First-principles data

[DD-RSH-CAM] stibnite Sb₂S₃, substitutional In impurity at the Sb site (In_Sb), at the 4c position, 5 × S at ⟨d⟩ = 2.70 Å (remark: a further charge may be stable): highest thermodynamically stable charge state = 0.00 e, lower limit of the stable charge states = -2 e
[transition-state theory with Eckart tunneling on ωB97M-V//ωB97X-D3(BJ)] the gas-phase protolysis SiF4 + H2O2 → SiF3OOH + HF (remark: this method missed its lab check on rates): log10 of the reaction efficiency k/k_coll at 100 °C in the high-pressure limit = -20.0, log10 of the reaction efficiency k/k_coll at 200 °C in the high-pressure limit = -16.7, log10 of the reaction efficiency k/k_coll at 300 °C in the high-pressure limit = -14.5, log10 of the reaction efficiency k/k_coll at 400 °C in the high-pressure limit = -13.0
[LAK ΔSCF on r²SCAN geometries] amorphous In-Ga-Zn-O (In:Ga:Zn = 3:2:1), In atom (neighbours O at 2.14, 2.15, 2.17, 2.21 and 2.21 Å; H at 1.87 Å; nearest metal Ga at 3.08 Å; 1.87 Å from the defect) at an O vacancy holding one H (charge +1; as H on metal; the missing O was bonded to 2 In and 1 Ga; nearest metals In at 1.9 Å, In at 2.1 Å, Ga at 2.7 Å, Ga at 3.1 Å and Ga at 3.4 Å) (remark: not checked against measurements; a learned potential made the glass; without the cell's charged background, about 0.2 eV higher per unit of positive charge): E_B(In 3d) − ⟨E_B(In 3d, defect-free film)⟩ = -0.14 eV
[r²SCAN+rVV10] pristine Ru(0001) slab, band of the symmetric C-H stretch of CH2 bonded to C and Zn (one mode per cell) at the reacting site before the step ZnEt* → Zn* + Et* (earlier: ZnEt2 dissociates at its bond to Et), 1.0 nm² surface cell (remark: such values missed their lab check in r2SCAN+rVV10): vibrational frequency in the harmonic approximation = 3011 1/cm, 0→1 transition wavenumber (Morse oscillator estimate) = 2879 1/cm, harmonic frequency ω of the deuterated analog (D for H) = 2186 1/cm